First-principles data

trigonal Sn₂AuPd₂ (11-20) (space group P3m1, no. 156) / RPA, on RPBE's structures / RPA adsorption energy of H: -0.01 eV / ΔE_ads of CO at the RPA level: -0.56 eV / adsorption energy difference (H minus CO) in the random phase approximation: 0.55 eV
ScGe3 (space group Cmcm) / DFT (PBEsol) / ρ_calc: 6.08 g/cc / energy above the lowest-energy combination of other phases: 13 meV/atom / D(EF): 0.34 per eV per atom
alpha-Zn3(PO4)2 (space group C2/c) / hybrid DFT (HSE06) / magnetic moment per atom: 0.00 μB per atom
trigonal Bi₄Pt₃Te₂ (space group P31m, no. 157) / r2SCAN+rVV10 / atomic volume: 26.3 Å3/atom
rhombohedral Ti₄C₃N (01-18) (space group R-3m, no. 166) / DFT (r2SCAN) (remark: on (01−18), N next to Ti, H to C and Ti) / dissociation barrier of adsorbed NH₃ (r2SCAN): 1.04 eV / dissociative adsorption barrier of gas-phase NH₃ (r2SCAN): 0.24 eV / energy of the NH₃ dissociation transition state with the r2SCAN functional: 0.242 eV
cubic Tc₂NbTa (1 1 0) (space group Fm-3m, no. 225) / RPBE / RPBE-calculated hydrogen adsorption energy ΔE_H*: -0.78 eV / RPBE-calculated sulfur adsorption energy ΔE_S*: -2.80 eV / ΔE_H* − ΔE_S* (RPBE): 2.03 eV
Ba4Ce2O7 (space group Cmce) / DFT (r2SCAN) / theoretical energy gap: 0.57 eV
cubic HgGd (space group Pm-3m, no. 221) / DFT (r2SCAN) / ρ_calc: 11.45 g/cc / energy above the lowest-energy combination of other phases: -95 meV/atom / cohesive energy Ec: 2.79 eV/atom / D(EF): 0.66 per eV per atom
CaVSiO5 (space group P21/c) / r2SCANh / maximum magnetic moment on an individual atom: 0.73 Bohr magnetons / magnetisation μ0M: 0.00 T / energy of the lowest non-ferromagnetic order relative to the ferromagnetic state: -2 meV per magnetic atom
rocksalt PbSe (1 0 0) (space group Fm-3m, no. 225) / DFT (r2SCAN) / surface energy γ: 0.25 J m⁻²
monoclinic Pt₅S₄ (space group P2₁/c, no. 14) / RPBE (remark: +2.37 eV on another face) / difference in adsorption energy (O minus CO) calculated with the RPBE functional: 2.59 eV
rhombohedral Sn₂Ni₂ZrSc (space group R3m, no. 160) / r2SCAN+rVV10 / magnetic moment per atom: 0.00 μB per atom
1T-NbTe₂ / r2SCAN+D4 / shear modulus G: 23 GPa / Young's modulus E: 54 GPa
M-fergusonite NbLuO₄ / r2SCAN+rVV10 / atomic volume: 11.8 Å3/atom
rhombohedral Zn₃Ni₄Mn (01-18) (space group R-3m, no. 166), slab: large / learned potential, on a structure that it relaxed and DFT didn't / E_ads(O) from an ML potential on its own relaxed geometry without DFT relaxation: -0.60 eV
rhombohedral Pd₇Nb₆ (01-15) (space group R-3m, no. 166) / DFT (r2SCAN) (remark: perhaps lowered by a distortion) / surface energy γ: 1.82 J m⁻²